Calculated properties

formula  system  method  remark  zinc-67 quadrupolar coupling C_Q [MHz]
amorphous InGaZnO4 with a low mass density of 5.53 g cm⁻³  Zn atom (bonded to 4 O at 1.91 to 2.02 Å), melt-quench model no. 8, without defects  HSE06 on r2SCAN geometries  such values missed their lab check; a learned potential made the glass  21.7